Computed values

Compound  Symmetry  Method  Remark  Electron band mass [m_0]
C2H6N4Se2  P21/c  r²SCAN+D3(BJ)-ATM  doubtful  4.01
C5H3Br2N  Fmm2  HSE06+D3(BJ)  -  2.19